Simulation summary

Task: estimate the hybrid DFT (HSE06) result for an IrCo8(001) slab (space group I4/mmm) (3.5-Å-thick slab) (remark: doubtful: the cells may be in different spin or electronic states, so their differences needn't come from the stated change).
Answer: work function 4.3 eV

Q: What does DFT-PBEsol give for a TiNb(001) slab (space group P4/nmm) (12.8-Å-thick slab)?
A: The work function is 3.4 eV.

Task: estimate the DFT (r2SCAN) result for a Ta3Ru2Al(110) slab (space group P4/mmm) (6.3-Å-thick slab).
Answer: work function 4.6 eV

Task: estimate the optPBE-vdW result for a HfRh2Al5(100) slab (space group I4/mmm) (10.1-Å-thick slab).
Answer: work function 4.7 eV